crystal	symmetry	case	theory	remark	substitution energy [eV]
Sc4YN5	#166	oxygen at the nitrogen position (site 1 of 3), substituted fraction x = 1/15	PBEsol	doubtful	-3.23
parahibbingite (H3Fe2O3Cl)	-	chromium at the iron position (4-fold site), substituted fraction x = 1/8	r2SCAN	doubtful: the reference from which the result counts may be unsound	-1.30
HfY2MgO6	#146	phosphorus at the oxygen position (site 1 of 2), substituted fraction x = 1/24	MACE-MPA-0 (machine-learned potential)	-	7.29
dipalladium silicide	#157	magnesium at the palladium position (4-fold site), substituted fraction x = 1/18	GAM	doubtful: it includes the strain energy of another functional's geometry	1.62
AgScBaS2Se	#63	magnesium at the silver position, substituted fraction x = 1/6	vdW-DF2	doubtful: it includes the strain energy of another functional's geometry	-1.82
Sn4PbTe5	#12	silver at the tin position (site 2 of 2), substituted fraction x = 1/12	SCAN+rVV10	doubtful: it includes the strain energy of another functional's geometry	0.43
Cu2ZnSnSe4	I-42m	Pd substituting for Cu, 1 in 8	LDA	doubtful: it includes the strain energy of another functional's geometry	0.56
TlYSSe	#186	phosphorus at the selenium position, substituted fraction x = 1/8	LDA	doubtful: it includes the strain energy of another functional's geometry	2.33